Calculated properties

ScTeCl (space group Pmmn) by r2SCANh → average volume per atom 30 Å3/atom